Simulation summary

With r²SCAN+D3(BJ), we obtain for rhombohedral Ga3Se4 (space group R-3m) a volume per atom of 21.3 Å3/atom.
With rev-vdW-DF2, we obtain for GaBN2 (space group P-6m2) a calculated energy gap of 0.00 eV.
With r2SCAN, we obtain for rhombohedral BeCd6Te7 (space group R3) an electron effective mass of 0.11 m₀.
With PBEsol, we obtain for monoclinic SrCF (space group C2/m) a volume per atom of 17.3 Å3/atom.
Calculations on triclinic C12H12N2Te2 (space group P-1) (+1.5% strain applied along the [001] axis) with r²SCAN+D3(BJ) yield a maximum first-shell bond length around nitrogen of 1.339 angstrom and a mean lateral strain ε_lat of -0.527 %.
Calculations on orthorhombic Ag2SiTe3 (space group Imm2) (+0.75% strain applied along the [100] axis) with HSEsol yield a calculated energy gap of 0.00 eV.
With HSE06, we obtain for tetragonal Nb4CrMoB4 (space group P4/m) (in the unit cell of Nb4CrFeB4) a density of states within about 0.2 eV of the Fermi energy of 0.256 states/eV per atom.
With PBEsol, we obtain for hexagonal BaAs (space group P-6m2) (remark: without LO-TO splitting) a maximum zone-center phonon frequency (no LO-TO splitting) of 189 1/cm.